r2SCAN+rVV10 gives B3 AlSb ((001) plane strained biaxially by -4.5%) a hole effective mass mh* harmonically averaged over directions of 0.205 mₑ, a strain energy of 35.80 meV per atom and a mean biaxial stress (tension positive) of -4.578 GPa. Measurements on unstrained AlSb (zincblende, F-43m) find a hole mass of 0.4 m_e (300 K). DFT-PBEsol predicts that a 2D sheet of palladium telluride (PdTe₂) (+1% in-plane biaxial strain) has an electron affinity (EA) of 4.0 eV. DFT-PBEsol predicts that SbVSe₂Te₂ (space group P2/m) has a D(E) averaged from about 0.4 eV below to about 0.4 eV above EF of 0.472 states/eV per atom and a largest atomic spin magnetic moment of 1.076 μ_B. MACE-MPA-0 (machine-learned potential) gives MgZn₃S₃Te (space group P3m1) (-1.5% strain applied along the [112̄0] axis) an average volume per atom of 23 Å^3/atom. DFT-PBE predicts that Hf3TiO8 (space group P-4m2) has an a-axis lattice constant of 3.558 Å, a unit-cell parameter c of 10.48 Å, a density of 8.908 g cm⁻³, a mean nearest-neighbour distance of 2.031 Å, a shortest center-to-vertex distance in the Hf coordination polyhedron of 2.038 Å and a distance from hafnium to the furthest atom in its first coordination sphere of 2.049 Å. GW (G₀W₀@PBE) gives ZrSi₂O₆ (space group C2) (+2% strain applied along the [100] axis) a theoretical bandgap of 7.4 eV. DFT-r2SCAN predicts that CoRh (space group P-6m2) has a magnetization M of 1.4 μ_B/atom. PET-OMat-S (machine-learned potential) predicts that In₄Ga₄P₅As₃ (space group Cm) has an average volume per atom of 25 Å^3/atom. GW (G₀W₀@PBE) gives HfSn3O8 (space group P-4m2) (on the lattice of HfZr3O8) a theoretical bandgap of 2.5 eV. PBE+D3(BJ) predicts that hafnium zirconium niobium sulfide (Hf₂ZrNbS₈) (space group P3̄m1) (under biaxial strain of -3% in the (0001) plane, other dimensions fixed) has a D(E) averaged from about 0.4 eV below to about 0.4 eV above EF of 0.205 states/eV per atom, a strain energy of 22.34 meV per atom and a mean biaxial stress (tension positive) of -5.934 GPa. MACE-MPA-0 (machine-learned potential) gives Sr2TiMoO6 (space group P4/mmm) a lowest optical-branch frequency at the BZ center (negative for an imaginary mode) of -75.18 cm-1. rSCAN predicts that Sn3C2Ge (space group P3m1) (remark: doubtful: it includes the strain energy of another functional's geometry) has a formation energy per atom of 0.7 eV per atom. DFT-PBEsol predicts that intermetallic Ru₃Pt (space group Pm3̄m) (at the lattice parameters of Fe₃Pt) has a stiffness matrix element C44 of 371.6 GPa, a Poisson's ratio from the Hill-averaged bulk and shear moduli of 0.274, an aggregate compressional wave velocity VP of 7.475 km s⁻¹, a transverse sound velocity vt of the polycrystalline aggregate of 4.172 km s⁻¹ and a Debye temperature derived from elastic moduli of 598.5 K. r2SCAN+D3(BJ) gives GaAlB₂N₄ (space group Cm) ((100) plane strained biaxially by -2%) a theoretical bandgap of 4.5 eV. DFT-PBEsol gives indium gallium yttrium nitride (InGa₄YN₆) (space group P3m1) a hole effective mass mh* harmonically averaged over directions of 0.596 mₑ. GFN1-xTB (tight binding) predicts that GeSi₂N₄ (space group Imma) (-1.2% strain applied along the [100] axis) has a strain energy of 1.667 meV per atom and a uniaxial stress (tension positive) of -4.767 GPa. DFT-PBEsol predicts that SnGe2SiO8 (space group P2) has an average volume per atom of 10 Å^3/atom. vdW-DF-C09 gives Pt3Ni3Pb2 (space group P-4m2) an average volume per atom of 15 Å^3/atom. DFT-HSE06 predicts that In4GaP2As3 (space group Imm2) (+3% biaxial strain in the (100) plane) (remark: doubtful: the step to a band edge, which was taken from another method's bands, may not hold here) has a theoretical bandgap of 0.0 eV. MACE-MPA-0+D3(BJ) (machine-learned potential) gives Ga₃Al₂PAs₄ (space group R3m) (-2% strain applied along the [0001] axis) an average volume per atom of 22 Å^3/atom. rev-vdW-DF2 predicts that Ga₂NP (space group P6̄m2) has a density of 4.292 g cm⁻³, a mean nearest-neighbour distance of 2.112 Å, an a-axis lattice constant of 3.658 Å, a unit-cell parameter c of 6.156 Å and an average distance from the Ga site to its 3 nearest neighbors of 2.112 Å. DFT-r2SCAN gives hafnium vanadium nitride (Hf₃VN₄) (space group Pm3̄m) (remark: doubtful) a Poisson's ratio from the Hill-averaged bulk and shear moduli of 0.261, an aggregate compressional wave velocity VP of 6.516 km s⁻¹, a transverse sound velocity vt of the polycrystalline aggregate of 3.707 km s⁻¹ and a Debye temperature derived from elastic moduli of 552.7 K. SCAN gives tin lead oxide (SnPb₃O₄) (space group I4mm) ((001) plane strained biaxially by -2.4%) a theoretical bandgap of 0.8 eV. BLYP gives HfNbO4 (space group P-4m2) (+1.5% uniaxial strain along [100]) an average volume per atom of 12 Å^3/atom.